Computed values

compound & symmetry & system & lab value & method & remark & result \\
\hline
ordered BeS$_{0.5}$Se$_{0.5}$ & I$\bar{4}$2d, tetragonal & -3% (100) biaxial strain & - & hybrid DFT (HSE06) & - & calculated smallest valence-to-conduction band gap at the same k-point 3.362 eV; hole eff. mass (directional harmonic avg.) 0.400 mₑ; elastic strain energy 15.68 meV atom⁻¹; mean in-plane normal stress in the tension-positive convention -5.543 GPa \\
ordered Ba$_{0.5}$Ca$_{0.5}$Mg$_2$As$_2$ & Cmmm, orthorhombic & - & - & PET-OMAD-S (machine-learned potential) & - & V/N 24 Å³/atom \\
CH$_3$F$_2$NOS & P$\bar{1}$, triclinic & (100) in-plane biaxial strain of +2%, no out-of-plane cell relaxation & - & HISS & - & calculated smallest valence-to-conduction band gap at the same k-point 7.932 eV \\
ZrSnPtS6 & P3m1 & - & - & r2SCAN+D3(BJ) & - & V/N 21 Å³/atom \\
CdAlNi$_4$Ca$_4$ & Pmmm, orthorhombic & - & - & DFT (r2SCAN) & - & enthalpy of formation -0.2 eV per atom \\
Ti$_3$Ca$_4$O$_{10}$ & I4/mmm, tetragonal & under 20 GPa & - & DFT-PBEsol & - & calculated electronic band gap 1.9 eV \\
BaAgCuSe2 & Cmme & - & - & HSE12+SOC & doubtful & m$_e$* 0.46 mₑ \\
Ca$_3$Al$_3$Ge$_2$NbO$_{14}$ & P321, trigonal & - & - & hybrid DFT (HSE06) & doubtful & m$_e$* 2.32 mₑ \\
V$_2$CuO$_6$ & Amm2, orthorhombic & - & - & hybrid DFT (HSE06) & - & calculated electronic band gap 3.5 eV \\
ilmenite-type TiZnO$_3$ & - & +3% (0001) biaxial strain & unstrained TiZnO3 (R-3): band gap = 3.06 eV & mBJ & - & calculated smallest valence-to-conduction band gap at the same k-point 3.989 eV \\
ScY$_3$O$_6$ & R$\bar{3}$, rhombohedral & +0.75% (10$\bar{1}$0) biaxial strain & - & DFT (r2SCAN) & - & hole eff. mass (directional harmonic avg.) 1.658 mₑ; elastic strain energy 1.173 meV atom⁻¹; mean in-plane normal stress in the tension-positive convention 1.984 GPa \\
TaMnPtRh & I-4m2 & - & - & DFT (LDA) & doubtful: it includes the strain energy of another functional's geometry & enthalpy of formation -0.4 eV per atom \\
CCl$_3$F$_3$Sn & C2/m, monoclinic & - & - & rVV10 & - & enthalpy of formation -1.3 eV per atom \\
MoFe$_3$ & Pm$\bar{3}$n, cubic & - & - & MS-B86bl & doubtful & enthalpy of formation 0.1 eV per atom \\
Al$_2$InVBa$_2$S$_8$ & P$\bar{4}$2m, tetragonal & at the lattice parameters of Sr$_2$VInAl$_2$S$_8$ & - & hybrid DFT (HSE06) & - & magnetization M 0.1 μB/atom \\
RuF2I2 & Cmmm & - & - & HISS & not the ground state & magnetization M 0.4 μB/atom \\